Simulation summary

ordered Ta0.5Nb0.5P [Imm2, no. 44], neutral Ta monovacancy, 36-atom supercell, elemental reference states by MACE-MPA-0 (machine-learned potential) → E_f 2.82 eV
InGaAlBSb4 [Cm, no. 8] by PET-MAD-S 1.6 (machine-learned potential) → ΔHf 0.06 eV atom⁻¹